Computed values

SevenNet-0 (machine-learned potential) predicts that BaSrZrO<sub>4</sub> (Cmcm, No. 63) (remark: doubtful: the cell and its end members may not have kept one structure) has an energy of mixing ΔE<sub>mix</sub> (reference states: Sr<sub>2</sub>ZrO<sub>4</sub> and Ba<sub>2</sub>ZrO<sub>4</sub>, both in space group I4/mmm) of 12.15 meV atom⁻¹.